First-principles data

[r2SCAN+rVV10] hydroxylated (001) surface of monoclinic HfO₂, bearing 7.6 bridging OH groups per square nanometre, reaction O-H* + AlMe2Cl → O-AlMeCl* + CH4 (first ligand exchange), 1.06 nm² cell: interatomic distance of the newly created Al-O bond in the reaction product = 1.83 angstrom
[r2SCAN+rVV10] low-cristobalite SiO₂(101) with 4.9 single silanol groups per square nanometre, reaction O-SiMe3* + AlCl3 → O-AlCl2* + SiMe3Cl (inhibitor's displacement; following O-H* + SiMe3(NMe2) → O-SiMe3* + HNMe2; the grafted Si is bonded to one O of the surface), 1.63 nm² cell (remark: other bonds change too): interatomic distance of the newly created Al-O bond in the reaction product = 1.93 angstrom